{"formula": "beta-gallia", "sg": "C2/m", "case": "gallium vacancy defect (Vac_Ga), charge -1, spin 1, on the Ga site with 4 O at a mean 1.84 Å, about C2h symmetry, nucleus: O with 4 Ga at 1.88 to 2.10 Å, 2.74 Å from the atom with the most spin, mean of 4 alike", "xc": "DD-PBE0 on HSE06 geometries", "¹⁷O hyperfine coupling (Axx + Ayy + Azz)/3 [MHz]": -2.29, "axial component of the ¹⁷O hyperfine tensor, (A∥ − A_iso)/2 [MHz]": -2.32, "eQV_zz/h at the ¹⁷O nucleus [MHz]": -2.27, "Voronoi spin population of the atom [electrons]": 0.024}
{"formula": "α-quartz silicon(IV) oxide", "case": "nitrogen replacing oxygen (N_O), charge +1, spin 1, about C1 symmetry, nucleus: O with 2 Si at 1.58 to 1.63 Å, 2.67 Å from the atom with the most spin", "xc": "HSE06 hybrid DFT", "remark": "HSE06, which gave the structure, may spread the hole too far", "¹⁷O hyperfine coupling (Axx + Ayy + Azz)/3 [MHz]": -0.67, "axial component of the ¹⁷O hyperfine tensor, (A∥ − A_iso)/2 [MHz]": -3.49, "eQV_zz/h at the ¹⁷O nucleus [MHz]": -5.32, "EFG asymmetry parameter η": 0.37, "Voronoi spin population of the atom [electrons]": 0.041, "l = 0 projected spin population in the atom's PAW sphere [electrons]": 0.001}